Simulation summary

* one adsorbed Sb atom on an W(100) substrate: r2SCAN+rVV10 (remark: the slab's magnetism may be an artefact) shortest adatom–W bond length at the global-minimum site 2.81 Å, perpendicular height over the clean surface's highest atom, in the most favorable site 1.61 Å, Bader charge at the most stable site -0.59 e, Hirshfeld spin moment (absolute value) of the adsorbed atom at its global-minimum adsorption site 0.00 μB